Computed values

Calculations on NaSr₆In₂O₆ (I4/mmm) with r2SCAN yield a bulk elastic modulus of 60 GPa.

With r²SCAN+U, we obtain for Mn3O4 (I41/amd) a rigidity modulus of 50 GPa and a modulus of elasticity of 133 GPa.

Calculations on NaFe₂As₂ (I4/mmm) with r2SCAN yield a calculated electronic band gap of 0.00 eV.

With r2SCAN, we obtain for Cu₄Au₂Be₂Te₃ (P-4m2) a formation energy from the elements of -0.06 eV/atom.

Calculations on Re₂SeS₃ (Imm2) with r2SCAN yield a highest directional κL at 300 K (r2SCAN+vdW) of 23.9 W/(m·K).

Calculations on Na₂SbAsSeS₃ (P1) with r2SCAN yield an electronic dielectric permittivity εel (r2SCAN meta-GGA) of 7.06.

With r2SCAN, we obtain for the (11-20) face of Pb₂SnGeTe₄ (R3m) a surface formation energy of 0.29 J/m^2.

Calculations on NaInBiSb₃ (Pnma) (temperature: 300) with Boltzmann equation in r²SCAN yield a mean κ_lat at T = 300 K obtained by solving the phonon Boltzmann equation with r2SCAN force constants of 0.65 W/(m·K), a lattice thermal conductivity along the least conductive direction at 300 K (BTE, r2SCAN) of 0.32 W/(m·K), a lattice thermal conductivity anisotropy ratio κ_max/κ_min at 300 K (BTE, r2SCAN) of 4.15, an average relative linewidth ⟨Γ/ω⟩ at 300 K from the r2SCAN phonon Boltzmann equation of 5.56 % and a proportion of κL due to wave-like phonon tunnelling at 300 K (Boltzmann equation, r2SCAN) of 15.20 %.